Relaxed structures from a DFT study of the gas-phase reaction MoO2(acac)2 + SiH3NHSiH3 → MoO(N(SiH3)2)(acac)2(OH); second reactant: a molecular model of an imide bridge, surface modeled: silicon nitride, acac: acetylacetonate

They can include metastable forms and fragments. Learned potentials proposed many of the starting structures.

A free molecule (10 C, 21 H, 1 Mo, 1 N, 6 O and 2 Si atoms, singlet), relaxed in ωB97X-D3(BJ):
41
pbc="F F F"
Mo -1.782 0.056 0.526
C 2.762 0.403 0.455
H 2.788 1.06 1.337
H 2.869 1.043 -0.435
H 3.596 -0.311 0.491
C 1.416 -0.271 0.383
O 0.415 0.482 0.46
C 1.337 -1.678 0.205
H 2.263 -2.25 0.172
C 0.14 -2.35 -0.004
C 0.125 -3.831 -0.276
H 1.132 -4.268 -0.261
H -0.342 -4.011 -1.256
H -0.504 -4.325 0.48
O -1.026 -1.801 -0.013
C 1.211 4.054 -2.038
H 1.147 4.92 -1.367
H 2.239 3.657 -2.038
H 0.981 4.364 -3.07
C 0.239 2.979 -1.592
O -0.478 3.216 -0.613
C 0.25 1.764 -2.39
H 0.964 1.749 -3.216
C -0.556 0.663 -2.268
C -0.439 -0.499 -3.219
H -1.409 -0.655 -3.716
H 0.341 -0.343 -3.975
H -0.219 -1.412 -2.645
O -1.503 0.521 -1.374
O -1.925 1.817 0.925
H -1.33 2.426 0.356
O -3.338 -0.495 0.396
Si -0.676 0.629 3.48
H -0.238 -0.157 4.666
H 0.508 1.314 2.918
H -1.672 1.642 3.909
N -1.409 -0.485 2.36
Si -1.875 -2.059 2.926
H -2.24 -1.966 4.364
H -3.024 -2.578 2.152
H -0.74 -3.016 2.804

The reactants' complex (10 C, 21 H, 1 Mo, 1 N, 6 O and 2 Si atoms, singlet), relaxed in ωB97X-D3(BJ):
41
pbc="F F F"
Mo -1.649 0.924 -0.741
C -0.104 -1.225 -4.381
H -0.592 -0.605 -5.148
H -0.087 -2.272 -4.708
H 0.927 -0.854 -4.269
C -0.83 -1.037 -3.074
O -0.894 0.141 -2.635
C -1.405 -2.155 -2.417
H -1.286 -3.142 -2.863
C -2.162 -2.04 -1.263
C -2.803 -3.24 -0.624
H -2.394 -3.355 0.392
H -3.884 -3.062 -0.524
H -2.628 -4.159 -1.198
O -2.397 -0.932 -0.642
C 2.304 -0.794 0.706
H 2.702 -0.445 1.67
H 1.847 -1.784 0.822
H 3.149 -0.858 0.001
C 1.289 0.187 0.182
O 0.184 -0.257 -0.203
C 1.653 1.568 0.111
H 2.624 1.864 0.508
C 0.89 2.524 -0.525
C 1.363 3.943 -0.663
H 0.643 4.607 -0.158
H 1.372 4.219 -1.729
H 2.362 4.09 -0.232
O -0.271 2.308 -1.076
O -2.917 1.688 -1.507
O -1.858 1.245 0.898
Si -0.036 -1.162 3.567
H 1.267 -1.505 4.202
H -1.114 -1.413 4.564
H -0.274 -2.073 2.415
N 0.066 0.472 3.051
H -0.646 0.788 2.398
Si 1.144 1.672 3.638
H 0.753 2.992 3.082
H 1.135 1.745 5.126
H 2.557 1.394 3.246

A free molecule (10 C, 21 H, 1 Mo, 1 N, 6 O and 2 Si atoms, singlet), relaxed in ωB97X-D3(BJ):
41
pbc="F F F"
Mo -1.816 -0.027 0.537
C 2.671 0.658 0.56
H 2.65 1.472 -0.182
H 2.704 1.123 1.557
H 3.565 0.042 0.405
C 1.392 -0.127 0.433
O 0.327 0.515 0.663
C 1.43 -1.492 0.085
H 2.4 -1.966 -0.06
C 0.282 -2.275 -0.066
C 0.398 -3.741 -0.395
H 1.442 -4.069 -0.489
H -0.141 -3.943 -1.334
H -0.102 -4.32 0.395
O -0.918 -1.851 0.04
C 1.242 3.914 -2.012
H 1.178 4.766 -1.324
H 2.267 3.511 -2.024
H 1.013 4.252 -3.036
C 0.248 2.843 -1.601
O -0.559 3.115 -0.706
C 0.332 1.599 -2.348
H 1.088 1.573 -3.136
C -0.474 0.494 -2.247
C -0.337 -0.655 -3.214
H 0.506 -0.52 -3.904
H -1.27 -0.741 -3.792
H -0.213 -1.594 -2.657
O -1.44 0.347 -1.38
O -2.131 1.741 0.743
H -1.521 2.342 0.186
O -3.321 -0.713 0.419
Si -2.508 -1.738 3.085
H -2.485 -2.935 2.212
H -3.905 -1.276 3.269
H -1.933 -2.108 4.406
N -1.525 -0.469 2.4
Si -0.372 0.388 3.386
H 0.983 -0.218 3.312
H -0.312 1.82 3.024
H -0.839 0.262 4.793
